Computed values

PBEsol predicts that Sr2HfPbO6 in P4/mmm has a bulk modulus of 150 GPa.
PBE predicts that the Ti2NCl (11-20) surface in P-6m2 (9.0 Å film) has a surface energy of 0.87 J/m².
HSE06@PBE predicts that CdHgZn2Se2S2 in Pm has a calculated band gap of 1.35 eV.
PBE predicts that a neutral Ta vacancy (V_Ta) in NbTaLi2O6 in R3 (40-atom cell) has a largest spin moment on one atom of 0.821 μB.
r2SCAN gives the (010) surface of NiAl3 in P21/m (8.6 Å film) (remark: doubtful: it includes the strain energy of another functional's geometry) a surface energy of 1.24 J/m².
LDA gives CdSb4 in P21/c a density of states within about 0.2 eV of the Fermi level of 0.091 states/eV per atom.
PBEsol predicts that PtVSi in P63/mmc has a density of states within about 0.2 eV of the Fermi level of 0.953 states/eV per atom, a spin polarisation near the Fermi level of 10.02 % and a largest spin moment on one atom of 0.368 μB.
PBEsol predicts that the TaSiC2 (11-20) surface in P3m1 (4.8 Å film) has a surface energy of 2.14 J/m².
PBEsol predicts that PtPdGeSi in Pm has a density of 10.86 g/cm³, a mean distance to the nearest neighbour of 2.445 Å, a lattice constant a of 5.637 Å, a lattice constant b of 3.594 Å, a lattice constant c of 6.072 Å and a β of the conventional cell of 90.42 °.
PBEsol gives PdTeSe in P3m1 a density of states within about 0.4 eV of the Fermi level of 0.439 states/eV per atom.
PBE predicts that Mo6W in R-3 has a density of states within about 0.2 eV of the Fermi level of 0.609 states/eV per atom.
PBE predicts that the Ti2HfC3 (10-10) surface in P-3m1 (10.9 Å film) has a density of states within about 0.2 eV of the Fermi level of 0.481 states/eV per atom.
PET-OMat-S (machine-learned potential) predicts that a neutral Se vacancy (V_Se) (site 2 of 3) in In4Se3S in P3m1 (32-atom cell, from the pure elements) (remark: doubtful: it includes the strain energy of another functional's geometry) has a formation energy of 2.04 eV.
PBE gives a Pt substitutional on Ni (Pt_Ni) in nickel monoaluminide in R-3m (under +1.6% of biaxial strain in the (0001) plane ({111} on the underlying cubic axes), 1 in 16) a lattice constant a of 2.775 Å, a lattice constant c of 11.69 Å, a mean distance from the doped site to its 12 nearest neighbours of 2.692 Å and a change in volume per atom of 0.678 %.
r2SCAN gives a neutral Pt vacancy (V_Pt) in PtIr in R-3m (32-atom cell) a mean outward shift of the defect site's first shell of neighbours of -0.057 Å and a largest shift of a host atom of 0.107 Å.
PBEsol gives a neutral S vacancy (V_S) in zirconium sulfocarbide MAX phase (32-atom cell) a density of states within about 0.4 eV of the Fermi level of 0.266 states/eV per atom.